Simulation summary

DFT-r2SCAN predicts that Br₃TlYb (#221) (in the CsYbBr₃ lattice) has a bulk modulus K of 22 GPa.
DFT-PBEsol predicts that TiNiAl6 (C2/m) (C2/m order with 83% unlike pairs) has a mean density of states in a window of roughly ±0.4 eV centred on EF of 0.449 states/eV per atom and a total energy with respect to the C2/m configuration with 50% unlike-atom pairs of 3.124 meV per atom.
AM05 predicts that Ba3Tl2O6 (I4/mmm) has a mean density of states in a window of roughly ±0.4 eV centred on EF of 0.083 states/eV per atom.
DFT-PBEsol predicts that Tl2NbO3F (I4mm) has a direction-averaged hole mass mh (harmonic mean) of 0.888 m_0.
rSCAN predicts that Ga₃LaZn (#119) has a calculated E_gap of 0.00 eV.
DFT-r2SCAN gives ordered Hf₀.₅Ti₀.₅Ag₅ (#139) a mean density of states in a window of roughly ±0.4 eV centred on EF of 0.550 states/eV per atom.
DFT-PBEsol predicts that L12 NbRu3 (Pm-3m) (-2.4% uniaxial strain along [110]) has a V/N of 14.1 Å3/atom.
OFR2 gives TaZn₇ (#225) (+3% strain along the [111] axis, no transverse cell relaxation) a mean density of states in a window of roughly ±0.2 eV centred on EF of 0.285 states/eV per atom and a tension-positive uniaxial stress of 5.085 GPa.
SOGGA predicts that O₆Si₂SrZn (#148) (in the SrZnC₂O₆ lattice) has a direction-averaged hole mass mh (harmonic mean) of 1.831 m_0.
DFT-r2SCAN predicts that D022 TaAl3 (I4/mmm) (remark: without LO-TO splitting) has a top zone-centre optical mode of 369 cm^-1.
optB88-vdW gives Fe₂Ni₉Pb (#123) a calculated E_gap of 0.00 eV.
PET-OMAD-S (machine-learned potential) gives CdPb₄Te₅ (#139) a bulk modulus K of 42 GPa.
DFT-r2SCAN gives Lu2SnTe (I-42d) a calculated E_gap of 0.55 eV.
WC predicts that CrOsTa₂ (#123) has a mean density of states in a window of roughly ±0.2 eV centred on EF of 0.385 states/eV per atom and a ⟨vF⟩ of 3.787 10⁵ m/s.
DFT-PBEsol gives PTa (#194) a stiffness matrix element C13 of 32.86 GPa, a stiffness matrix element C33 of 454.2 GPa, a stiffness matrix element C44 of 25.97 GPa and a ν_VRH of 0.394.
DFT-PBEsol predicts that As₂O₈PbTi (#147) has a calculated smallest valence-to-conduction band gap at the same k-point of 2.769 eV.
SevenNet-l3i5 (machine-learned potential) gives Rb2PdF3I (Amm2) (remark: without LO-TO splitting) a top zone-centre optical mode of 415 cm^-1.
rev-vdW-DF2 gives At₂ClLa (#160) a V/N of 39.0 Å3/atom.
DFT-HSE06 predicts that Al₅AsIn₂Sb₆ (#160) (-4.5% (0001) biaxial strain) has a strain along the (0001) plane normal of 2.561 %.
SCAN+rVV10 gives Al₃CuP₂S₂ (#115) a formation energy from the elements of -0.86 eV atom⁻¹.
DFT-PBEsol predicts that Pb2CGe (R3m) (+1.5% uniaxial strain along [0001], other dimensions held) has a calculated E_gap of 0.00 eV.
DFT-r2SCAN predicts that A15 AuV₃ (#223) (ε_[110] = +2%, uniaxial) has a mean density of states in a window of roughly ±0.2 eV centred on EF of 1.590 states/eV per atom, a strain energy per atom of 2.971 meV per atom and a tension-positive uniaxial stress of 3.498 GPa.
HLE17 predicts that Cl₇IMo₂O₂ (#1) (pressure: 0.5 GPa) has a CBM effective mass of 1.61 m_0.
HSEsol gives AlAs₄BGa₄Sb₂ (#8) a calculated smallest valence-to-conduction band gap at the same k-point of 1.070 eV and a direction-averaged hole mass mh (harmonic mean) of 0.148 m_0.
TM gives CoGa₅U (#123) a total magnetic moment per atom of 0.00 Bohr magnetons per atom.
DFT-r2SCAN gives BaBi₂Ca₄O₂ (#25) a bulk modulus K of 50 GPa.
DFT-r2SCAN gives B₂DyFe₃ (#191) (remark: doubtful) a V/N of 11.4 Å3/atom.
DFT-PBEsol predicts that ordered Sn₀.₇₅Ge₀.₂₅Te (#13) has a spectral reflectance at 589 nm of 77.08 %, a refractive index at a wavelength of 589 nm of 2.829, an absorption index k at 589 nm of 5.891, a refractive index at a wavelength of 193 nm of 1.428 and an absorption index k at 193 nm of 2.068.
PBEsol+DMFT predicts that FePt₅ (#12) (-1% (100) biaxial strain) has a calculated E_gap of 0.00 eV.
vdW-DF2 gives In2TiSe3 (P21/m) (on the lattice of In2ZrSe3) (remark: doubtful: the gap is so narrow that the bands may be crossed or inverted) a calculated E_gap of 0.02 eV.
TPSSh predicts that C₁₆H₂₄Br₄CuN₂ (#5) has a calculated E_gap of 1.64 eV.
DFT-r2SCAN gives Pd₅Ti₃ (#123) a mean density of states in a window of roughly ±0.2 eV centred on EF of 0.630 states/eV per atom.